{"compound": "Cu2MgSiTe4", "space_group": "I-42m", "system": "(001) surface", "method": "r2SCAN+rVV10", "valence band maximum below the vacuum level [eV]": 4.87}
{"compound": "27R-silicon carbide(11-20) surface", "experiment": "SiC (phase not stated): ionisation energy 6.46 eV (p-type; sum of electron affinity and band gap)", "method": "r²SCAN", "valence band maximum below the vacuum level [eV]": 5.58}
{"compound": "In₅Se₈(100) surface", "space_group": "F-43m, no. 216", "method": "r2SCAN+rVV10", "valence band maximum below the vacuum level [eV]": 5.89}
{"compound": "CaY₂Te₄(111) surface", "space_group": "P2/m, no. 10", "method": "r2SCAN+rVV10", "valence band maximum below the vacuum level [eV]": 5.23}